First-principles data

Within HSE06 + transition-state theory with r2SCAN prefactors, oxygen vacancy (V_O) in low-density amorphous InGaZnO4 (ρ = 5.24 g/cm³) (mean over samples) (remark: a learned potential made the glass; not checked against measurements) is found to have an activation energy of the defect's diffusivity (charge +2, 100 to 400 °C) of 1.68 eV.